We ran r2SCAN on HSE06 geometries on a Ge-on-Al substitution (GeAl) in wurtzite aluminium nitride (space group P6_3mc, #186) (charge 0, spin 1/2, about Cs symmetry, nucleus: Al with 4 N at 1.86 to 1.89 Å, 3.2 Å from the atom with the most spin) (remark: this charge is never the stable one) and found that its ²⁷Al quadrupolar coupling constant is 1.65 MHz and its Voronoi spin population of the atom is 0.014 electrons.
We ran PBEsol on HSE06 geometries on a Mg-on-Al substitution (MgAl) in alpha-aluminium oxide (space group R-3c, #167) (charge 0, spin 1/2, about C1 symmetry, nucleus: Al with 6 O at 1.85 to 1.95 Å, 1.94 Å from the atom with the most spin) and found that its ²⁷Al quadrupolar coupling constant is 2.98 MHz and its Voronoi spin population of the atom is -0.003 electrons.